Simulation summary

RPBE//rev-vdW-DF2 gives HCOOH* dissociation to HCOO* and H* on the Ru(0001) surface at a Cp precoverage of 1.3 nm⁻² (1.59 nm² cell) (remark: any barrier to entering the layer is left out) a transition-state energy referenced to the vapour-phase reactant of 0.17 eV.